Au7Mn in I4/mmm, neutral manganese vacancy defect, supercell size: 32 atoms, chemical potential limit: Au-rich | SOGGA (remark: doubtful: it includes the strain energy of another functional's geometry) | defect formation enthalpy ΔHf 0.66 eV
manganese diboride in P6/mmm, gallium substitutional on boron, 1 in every 16 substituted | PBEsol | DOS near EF (about ±0.4 eV) 0.289 states/eV per atom | net μ_spin per cell 0.001 μ_B | max. atomic spin moment ms 2.119 μ_B
O3-nickel dioxide | LDA (remark: doubtful: it relaxed to a cell whose proportions differ from the given one's by over 8%) | mean atomic volume 9.3 A^3/atom
Al2BaSn2 in P4/nmm | rev-vdW-DF2 (remark: doubtful: it includes the strain energy of another functional's geometry) | heat of formation -0.33 eV atom⁻¹
Mg2NiSi(11-20) surface in P6_3/mmc, film thickness 6.1 Å | PBEsol | surface energy per unit area 1.21 J/m²
H6RuSr2 in Fm-3m | r²SCANh | calculated energy gap 3.40 eV
GaMg3Zn8 in Cm, neutral zinc vacancy defect (site 2 of 6), supercell size: 36 atoms, reference: pure elements | r²SCAN+D3(BJ)-ATM | defect formation enthalpy ΔHf 0.46 eV
cubic mercury telluride in F-43m, selenium substitutional on mercury, 1 in every 16 substituted | r2SCAN | a 6.571 Å | average bond length at the dopant site (4 nearest neighbors) 2.985 Å | per-atom volume change ΔV/V0 -0.124 %
Cs2I4Te(101) surface in I4/mmm, film thickness 6.4 Å | HSE06 | surface energy per unit area 0.05 J/m²
ferrous pyrophosphate(010) surface in P2_1/c, film thickness 14.7 Å | HSE06 | average nearest-neighbor distance ⟨dNN⟩ 1.614 Å | film thickness measured between the outermost atomic centers 13.80 Å | minimum interatomic distance 1.499 Å
Mo3NbTi2(010) surface in Amm2, film thickness 8.7 Å | LDA (remark: doubtful: it includes the strain energy of another functional's geometry) | surface energy per unit area 2.80 J/m²
AgCrFO3 in C2/m, phosphorus substitutional on oxygen (1-fold site), 1 in every 12 substituted | r²SCAN+D3(BJ) (remark: doubtful) | net μ_spin per cell 1 μ_B | max. atomic spin moment ms 0.503 μ_B
Au4Ga3Sn3 in P3m1, neutral gold vacancy defect (site 1 of 4), simulation box of 40 atoms | r2SCAN | average outward movement of the atoms coordinating the defect site -0.158 Å | maximum change in position of a host atom 0.393 Å
TiRh3 in Pm-3m, Pt substituting for Ti, 1 in 8 | PBEsol | DOS near EF (about ±0.4 eV) 0.903 states/eV per atom
Y2Sb, (001) film, about 8 Å thick, with Lu for the outermost Y | PBEsol | average nearest-neighbor distance ⟨dNN⟩ 3.126 Å | separation of the outermost nuclei along the surface normal 5.267 Å | substituent–host nearest-neighbor distance in the film 3.128 Å
CuNiSb2(10-10) surface in P-3m1, film thickness 10.5 Å | r2SCAN | average nearest-neighbor distance ⟨dNN⟩ 2.528 Å | film thickness measured between the outermost atomic centers 9.075 Å | minimum interatomic distance 2.478 Å